Formula & Space group & Theory & Iodine 5p occupation number per atom & Barycentre of the filled part of the I 5p band referenced to the valence band edge E$_{v}$ [eV] \\
\hline
C$_{18}$H$_{36}$I$_{20}$N$_{4}$ & P-1 & r2SCAN+rVV10 & 5.0 & -1.77 \\